- trigonal Co2 Pd1 in P-3m1, #164, -3% biaxial strain parallel to (0001): r²SCAN magnetic moment 1.32 Bohr magnetons per atom
- monoclinic Al2 Ni3 Ti3 in Pm, #6, +2% biaxial strain parallel to (001), zero out-of-plane strain: r²SCAN+rVV10 electronic density of states near the Fermi level (within about 0.2 eV) 0.868 states/eV per atom
- orthorhombic Bi1 Sb1 Te3 in Pmc2_1, #26, +1.6% biaxial strain parallel to (001): PET-OMAD-S+D3(BJ) (machine-learned potential) average volume per atom 30.6 Å3/atom
- MgZn2SSe2 in P3m1: GGA-PBEsol average volume per atom 22.5 Å3/atom
- orthorhombic Cu1 F8 Ir1 in Imm2, #44, uniaxial strain ε = -1.5% along [100]: PET-OMat-S+D3(BJ) (machine-learned potential) average volume per atom 13.4 Å3/atom
- orthorhombic Ge5 Si1 in Imm2, #44, +0.75% biaxial strain parallel to (001): GGA-PBEsol strain energy E_s 1.036 meV per atom, mean in-plane stress σ_∥ (positive = tensile) 0.982 GPa
- ordered Sn3Mg0.5Zn0.5O4, free-standing 2D crystal: WC (remark: doubtful) electron affinity (EA) 2.24 eV
- CoFe in Amm2: GGA-PBEsol lattice parameter along the a axis 3.959 Å, b-axis length 2.785 Å, cell length c 11.85 Å, ρ_calc 8.755 g/cm³, mean nearest-neighbour (NN) spacing 2.404 Å, shortest bond length from Co to its first coordination sphere 2.397 Å; vs observed: CoFe (wairauite, Pm-3m): density 8.2 g/cm³
- trigonal ordered W0.5Mo0.5Al5 in P312, #149: GGA-PBEsol average volume per atom 15.2 Å3/atom
- Na2CoAlO4 in C2/m, -1.6% uniaxial strain along [001]: GGA-PBEsol lattice parameter along the a axis 10.64 Å, b-axis length 2.889 Å, cell length c 4.884 Å, ρ_calc 4.380 g/cm³, mean nearest-neighbour (NN) spacing 2.012 Å, shortest bond length from Co to its first coordination sphere 1.931 Å
- In3AlGaAs5 in Cm, -1% uniaxial strain along [010]: HSE06@PBE computed bandgap 0.82 eV
- orthorhombic Fe1 O2 Se2 Ta1 in Cmmm, #65: GGA-PBEsol (remark: not the ground state) average volume per atom 15.7 Å3/atom